[rev-vdW-DF2] the reaction RuCl2(CO)3* → RuCl2(CO)2* + CO* on Ru(0001) (remark: this method puts whole depositions too far uphill): reaction energy with each species adsorbed separately = -0.64 eV
[rev-vdW-DF2//r2SCAN+rVV10] pristine TiN(100), reaction IMe → C5H7N2* + H* (by C-H scission, on the surface's metal atoms; IMe = 1,3-dimethylimidazol-2-ylidene), in-plane cell area 1.16 nm² (remark: not checked against measurements): reaction energy from the separated reactants to the adsorbed products = -1.03 eV
[r2SCAN+rVV10//rev-vdW-DF2] CH2N* → CH2* + N* step on the Al-terminated γ-TiAl(110) slab (remark: not checked against measurements; the slab's lower magnetic state isn't used): reaction energy with each species adsorbed separately = -1.22 eV
[rev-vdW-DF2] dissociation of H from adsorbed BH2OC(CF3)(CHC(CF3)(O)), leaving BHOC(CF3)(CHC(CF3)(O))* with H* also adsorbed, at Cu(111) (remark: not checked against measurements): reaction energy with each species adsorbed separately = 0.06 eV
[rev-vdW-DF2] CH3NH2* dissociation to CH3NH* + H* over the Ru/Si-terminated CsCl-type RuSi(110) slab (remark: not checked against measurements): reaction energy with each species adsorbed separately = 0.45 eV
[rev-vdW-DF2] the reaction MoOCl4* + SiH3* → MoOCl3* + SiH3Cl* on Si-terminated tetragonal MoSi2(112) (remark: this method puts whole depositions too far uphill; the surface itself rearranges): reaction energy with each species adsorbed separately = -0.17 eV
[RPBE//r2SCAN+rVV10] pristine NiO(100) surface, etch step CHF3(g) → CHF2 (near the surface, with no covalent bond to it) + F (on 1 Ni) (CHF3 breaking its C-F bond), 1.38 nm² slab cell (remark: not checked against measurements; its electronic state is in doubt; no Hubbard U): reaction energy ΔEr from the isolated reactants to the product = 2.17 eV
[RPBE//rev-vdW-DF2] the reaction SiH3* → SiH2* + H* on Si-terminated CoSi2(111) (remark: not checked against measurements): reaction energy with each species adsorbed separately = -0.24 eV
[optB88-vdW//r2SCAN+rVV10] hydroxylated monoclinic ZrO2 (-111) surface with a bridging OH density of 4.5 nm⁻², reaction [C2H5O]* + Hf(NMe2)4 → NMe2* + [C2H5O]Hf(NMe2)3 (Hf(NMe2)4 = tetrakis(dimethylamido)hafnium) at a full inhibitor layer of ethanol (bound by EtOH + OH* → C2H5O* + H2O; 4.5 per nm²), less one molecule per cell,, in-plane cell area 1.33 nm² (remark: not checked against measurements): overall reaction energy, separated reactants to separated products = 1.89 eV
[optB88-vdW//rev-vdW-DF2] PF2(a) → PF(a) + F(a) on the Ir(111) facet (remark: not checked against measurements): reaction energy with each species adsorbed separately = 0.60 eV
[r2SCAN+rVV10//rev-vdW-DF2] the reaction P2* → 2 P* on Al-terminated Al3Ti(110) (remark: not checked against measurements): reaction energy with each species adsorbed separately = 0.23 eV
[r2SCAN on r2SCAN+rVV10 geometries] Si40O40N18C10H14 model of amorphous SiOCN with 11 at.% hydrogen, reaction Si-N + HF → Si-F + H-N of one molecule with one Si-N bond, single site selected for low ETS, d(Si–N) = 1.73 Å, attacked Si bonded to 3 O + 1 N, leaving N to 1 H + 2 Si at θ = 116°, 116° from this bond (remark: the same calculation in r2SCAN+rVV10 missed its lab check on reaction energies; the glass is a bond-switching model): reaction energy relative to the gas-phase molecule and the pristine glass (negative = exothermic) = -0.47 eV
[rev-vdW-DF2] surface reaction N(CH3)2_ads → CH3NCH2_ads + H_ads on RhAl(110), Al/Rh termination (remark: not checked against measurements): reaction energy with each species adsorbed separately = -0.07 eV
[rev-vdW-DF2//r2SCAN+rVV10] amorphous SiO2 surface with an OH density of 4.1 nm⁻², reaction [C5H12O2Si]H* + RuO4 → [C5H12O2Si]ORuO2(OH)* at a full inhibitor layer of trimethoxy(propyl)silane (bound by Si(nPr)(OMe)3 + H* → SiC5H13O2* + CH4O; 2.8 per nm²), in-plane cell area 1.45 nm² (remark: not checked against measurements; one patch of a glass that a learned potential made; the slab has a lower form): reaction energy from the separated reactants to the adsorbed products = -0.84 eV
[HSE06-D3(BJ)//r2SCAN+rVV10] NH2/NH-terminated amorphous Si3N4 (4.3 NH2/nm², 4.3 NH/nm²), reaction N-H* + Ru(tmm)(CO)3 → N-Ru(CO)3(tmm·H)* (Ru(tmm)(CO)3 = tricarbonyl(trimethylenemethane)ruthenium) at a full inhibitor layer of methanesulfonic acid (bound by MeSO3H + NH2* → CH3SO3* + NH3; 3.4 per nm²), in-plane cell area 1.16 nm² (remark: not checked against measurements; its edge-sharing tetrahedra may be unusually reactive; one patch of a glass that a learned potential made; the slab has a lower form): reaction energy from the separated reactants to the adsorbed products = 0.91 eV
[HSE06-D3(BJ)//r2SCAN+rVV10] Si(110), with one H on each top Si atom, reaction Si-H* + MoO2Cl2 → Si-(MoO2Cl2·H)*, 1.25 nm² cell (remark: not checked against measurements): reaction energy from the separated reactants to the adsorbed products = -0.73 eV
[rev-vdW-DF2] SiClF3* dissociation into SiF3* and Cl* on the Si-terminated C49-TiSi2(021) surface (a < c < b) (remark: not checked against measurements): reaction energy with each species adsorbed separately = -1.08 eV
[rev-vdW-DF2] reaction Mo((CH3)3CN)2(CH3)Cl* → Mo((CH3)3CN)2Cl* + CH3* on Mo(110) (remark: this method puts whole depositions too far uphill; a ligand is bound by another atom than usual): reaction energy with each species adsorbed separately = -0.29 eV
[rev-vdW-DF2] Br atom transfer from adsorbed SiHBr3 to the Si-terminated NbSi2(10-12) surface, leaving SiHBr2* (remark: not checked against measurements): reaction energy with each species adsorbed separately = -1.35 eV
[rev-vdW-DF2] the reaction Mo(NH)I2* + H* → Mo(NH)I* + HI* on Mo/N-terminated β-Mo2N(001) (remark: this method puts whole depositions too far uphill; the program warned about an electronic state): reaction energy with each species adsorbed separately = 1.77 eV
[RPBE//rev-vdW-DF2] surface reaction Al(C2H5)3Cl_ads → Al(C2H5)3_ads + Cl_ads on NiAl(110), Al/Ni termination (remark: this method puts whole depositions too far uphill): reaction energy with each species adsorbed separately = 0.13 eV
[rev-vdW-DF2] *Ta(CH3)2(NH2)Cl2 + *H → *Ta(CH3)(NH2)Cl2 + *CH4 step over N-terminated ε-phase TaN(10-11) (remark: this method puts whole depositions too far uphill): reaction energy with each species adsorbed separately = -0.21 eV
[r2SCAN+rVV10] Cu2O(100) with 5.6 bridging OH/nm² (model of native copper oxide), reaction RuCp2 → C10H9Ru* + H* (by C-H scission, and then H2O leaves to the gas, taking the surface's OH with it; RuCp2 = bis(cyclopentadienyl)ruthenium), in-plane cell area 1.43 nm² (remark: not checked against measurements): overall reaction energy, separated reactants to separated products = -0.43 eV
[rev-vdW-DF2] surface reaction PtCl2(CO)* → PtCl(CO)* + Cl* on the Si-terminated PtSi(011) surface (axes b < a < c) (remark: this method puts whole depositions too far uphill): reaction energy with each species adsorbed separately = -1.22 eV